{"formula": "WNb5C3", "sg": "P3m1", "case": "Cr-on-W substitution (Cr_{W}), 1 of 4 replaced", "xc": "PET-OMat-S (machine-learned potential)", "substitution energy [eV]": 0.4}
{"formula": "vanadium aluminium carbide MAX phase", "case": "Ti-on-vanadium substitution (Ti_{V}), 1 of 16 replaced", "xc": "r²SCAN", "substitution energy [eV]": -0.4}
{"formula": "Sc2Ge2Se5", "sg": "Cm", "case": "(010) face, film thickness 8.2 Å", "xc": "r²SCAN", "valence band maximum below the vacuum level [eV]": 5.2}
{"formula": "Cd2PbSe3", "sg": "C2/c", "case": "(010) face, film thickness 12.3 Å", "xc": "PBEsol", "computed VBM–CBM gap [eV]": 0.6}